First-principles data

Within DFT-r2SCAN, AgSeF6 (Fm-3m) is found to have a lowest ω_opt(Γ) (< 0 if imaginary) of 24.57 cm⁻¹.
Within optB88-vdW, trigonal HgSbP (P3m1, no. 156) is found to have a DOS within ~0.2 eV of EF of 0.070 states/eV per atom.
Within PET-OMat-S (machine-learned potential), tetragonal ScPtCu (I4mm, no. 107) is found to have a ΔHf of -0.74 eV atom⁻¹.
Within DFT-PBEsol, MgV4InN2 (P-6m2) is found to have an electrical resistivity at 300 K of 32.1 uOhm cm.